Calculated properties

[binary-encounter-Bethe (BEB) theory on G0W0 levels//ωB97X-D3(BJ)] gaseous AlFI2, name: fluorodiiodoaluminium (remark: not checked against measurements): total ionization cross section at an incident electron energy of 100 eV = 12.9 Å², total ionization cross section at an incident electron energy of 200 eV = 9.64 Å², total ionization cross section at an incident electron energy of 500 eV = 5.45 Å², total ionization cross section at an incident electron energy of 1000 eV = 3.25 Å²
[binary-encounter-Bethe (BEB) theory on G0W0 levels//ωB97X-D3(BJ)] gaseous CFBr, name: bromofluoromethylene (remark: not checked against measurements): total ionization cross section at an incident electron energy of 100 eV = 6.71 Å², total ionization cross section at an incident electron energy of 200 eV = 5.42 Å², total ionization cross section at an incident electron energy of 500 eV = 3.24 Å², total ionization cross section at an incident electron energy of 1000 eV = 1.98 Å²
[binary-encounter-Bethe (BEB) theory on G0W0 levels//ωB97X-D3(BJ)] gaseous GaCl3(SMe2), name: trichloro(dimethyl sulfide)gallium (remark: not checked against measurements): total ionization cross section at an incident electron energy of 100 eV = 21.6 Å², total ionization cross section at an incident electron energy of 200 eV = 17.0 Å², total ionization cross section at an incident electron energy of 500 eV = 10.0 Å², total ionization cross section at an incident electron energy of 1000 eV = 6.15 Å²
[binary-encounter-Bethe (BEB) theory on G0W0 levels//ωB97X-D3(BJ)] gaseous Si2Cl6, name: hexachlorodisilane (HCDS) (remark: not checked against measurements): total ionization cross section at an incident electron energy of 100 eV = 23.9 Å², total ionization cross section at an incident electron energy of 200 eV = 18.3 Å², total ionization cross section at an incident electron energy of 500 eV = 10.4 Å², total ionization cross section at an incident electron energy of 1000 eV = 6.21 Å²
[binary-encounter-Bethe (BEB) theory on G0W0 levels//ωB97X-D3(BJ)] gaseous MgBr2, name: magnesium dibromide (remark: not checked against measurements): total ionization cross section at an incident electron energy of 100 eV = 10.3 Å², total ionization cross section at an incident electron energy of 200 eV = 7.49 Å², total ionization cross section at an incident electron energy of 500 eV = 4.11 Å², total ionization cross section at an incident electron energy of 1000 eV = 2.42 Å²
[binary-encounter-Bethe (BEB) theory on G0W0 levels//ωB97X-D3(BJ)] gaseous ZnH(vinyl), name: hydrido(vinyl)zinc (remark: not checked against measurements): total ionization cross section at an incident electron energy of 100 eV = 8.51 Å², total ionization cross section at an incident electron energy of 200 eV = 7.13 Å², total ionization cross section at an incident electron energy of 500 eV = 4.55 Å², total ionization cross section at an incident electron energy of 1000 eV = 2.90 Å²
[binary-encounter-Bethe (BEB) theory on G0W0 levels//ωB97X-D3(BJ)] gaseous SnOBr, name: bromooxotin (remark: not checked against measurements): total ionization cross section at an incident electron energy of 100 eV = 9.26 Å², total ionization cross section at an incident electron energy of 200 eV = 7.06 Å², total ionization cross section at an incident electron energy of 500 eV = 4.03 Å², total ionization cross section at an incident electron energy of 1000 eV = 2.41 Å²
[binary-encounter-Bethe (BEB) theory on G0W0 levels//ωB97X-D3(BJ)] gaseous SnMe3F, name: fluorotrimethyltin (remark: not checked against measurements): total ionization cross section at an incident electron energy of 100 eV = 14.0 Å², total ionization cross section at an incident electron energy of 200 eV = 11.1 Å², total ionization cross section at an incident electron energy of 500 eV = 6.54 Å², total ionization cross section at an incident electron energy of 1000 eV = 3.97 Å²
[binary-encounter-Bethe (BEB) theory on G0W0 levels//ωB97X-D3(BJ)] gaseous ZnCl(OEt), name: chloro(ethoxo)zinc (remark: not checked against measurements): total ionization cross section at an incident electron energy of 100 eV = 13.3 Å², total ionization cross section at an incident electron energy of 200 eV = 11.2 Å², total ionization cross section at an incident electron energy of 500 eV = 7.01 Å², total ionization cross section at an incident electron energy of 1000 eV = 4.41 Å²
[binary-encounter-Bethe (BEB) theory on G0W0 levels//ωB97X-D3(BJ)] gaseous butyrolactone, name: γ-butyrolactone (remark: not checked against measurements): total ionization cross section at an incident electron energy of 100 eV = 12.2 Å², total ionization cross section at an incident electron energy of 200 eV = 10.1 Å², total ionization cross section at an incident electron energy of 500 eV = 6.16 Å², total ionization cross section at an incident electron energy of 1000 eV = 3.79 Å²
[binary-encounter-Bethe (BEB) theory on G0W0 levels//ωB97X-D3(BJ)] gaseous AlH3(SMe2), name: (dimethyl sulfide)trihydridoaluminium (remark: not checked against measurements): total ionization cross section at an incident electron energy of 100 eV = 13.6 Å², total ionization cross section at an incident electron energy of 200 eV = 10.2 Å², total ionization cross section at an incident electron energy of 500 eV = 5.77 Å², total ionization cross section at an incident electron energy of 1000 eV = 3.43 Å²
[binary-encounter-Bethe (BEB) theory on G0W0 levels//ωB97X-D3(BJ)] gaseous IrF3(NH2), name: amidotrifluoroiridium (remark: not checked against measurements): total ionization cross section at an incident electron energy of 100 eV = 11.6 Å², total ionization cross section at an incident electron energy of 200 eV = 10.2 Å², total ionization cross section at an incident electron energy of 500 eV = 6.55 Å², total ionization cross section at an incident electron energy of 1000 eV = 4.12 Å²
[binary-encounter-Bethe (BEB) theory on G0W0 levels//ωB97X-D3(BJ)] gaseous SnH2Br2, name: dibromodihydridotin (remark: not checked against measurements): total ionization cross section at an incident electron energy of 100 eV = 12.2 Å², total ionization cross section at an incident electron energy of 200 eV = 8.92 Å², total ionization cross section at an incident electron energy of 500 eV = 4.91 Å², total ionization cross section at an incident electron energy of 1000 eV = 2.90 Å²
[binary-encounter-Bethe (BEB) theory on G0W0 levels//ωB97X-D3(BJ)] gaseous GaH(OH)2, name: hydridodihydroxogallium (remark: not checked against measurements): total ionization cross section at an incident electron energy of 100 eV = 7.39 Å², total ionization cross section at an incident electron energy of 200 eV = 6.45 Å², total ionization cross section at an incident electron energy of 500 eV = 4.20 Å², total ionization cross section at an incident electron energy of 1000 eV = 2.70 Å²